A neutral aluminum-site vacancy (VAl) in Ca4Cu3Al (Pmm2) (supercell size: 32 atoms) was studied in GGA-PBEsol, where its electronic DOS in a window of about ±0.4 eV centered on the Fermi energy equals 0.662 states/eV per atom.

Li substituting for Nb in 2H-NbS2 (P63/mmc) (1 in 8) was studied in r2SCAN+D3(BJ), where its electronic DOS in a window of about ±0.4 eV centered on the Fermi energy equals 0.575 states/eV per atom.

A neutral carbon-site vacancy (VC) in Nb4InGaC2 (P-6m2) (supercell size: 32 atoms) was studied in TM, where its electronic DOS in a window of about ±0.4 eV centered on the Fermi energy equals 0.492 states/eV per atom.

Within HSE, a neutral magnesium-site vacancy (VMg) (next to 10 Mg and 2 Ni) in Mg14NiSn (P-6m2) (supercell size: 32 atoms) is found to have an electronic DOS in a window of about ±0.4 eV centered on the Fermi energy of 0.310 states/eV per atom.

Pd3In (Pm-3m) was studied in HSE12s, where its electronic DOS in a window of about ±0.4 eV centered on the Fermi energy equals 0.437 states/eV per atom.

Within optB88-vdW, Cu substituting for Ni in Zr2Ir2CoNiAl2 (P-4m2) (1 in 4) is found to have an electronic DOS in a window of about ±0.4 eV centered on the Fermi energy of 0.572 states/eV per atom, a spin polarization near the Fermi level of 10.31 % and a largest local spin magnetic moment μ_spin of 1.021 μB.

Within PBEsol+U, a neutral oxygen interstitial (O_i) in Sc6MnAs2 (P-62m) (supercell size: 27 atoms) is found to have an electronic DOS in a window of about ±0.4 eV centered on the Fermi energy of 0.820 states/eV per atom.

A niobium substitutional on vanadium (Nb_V) in Cu3Au-type VPt3 (substituted fraction x = 1/8) was studied in GGA-PBEsol, where its electronic DOS in a window of about ±0.4 eV centered on the Fermi energy equals 0.984 states/eV per atom, its spin polarization near the Fermi level equals 67.10 %, its total spin magnetic moment of the cell equals 9.823 μB and its largest local spin magnetic moment μ_spin equals 1.550 μB.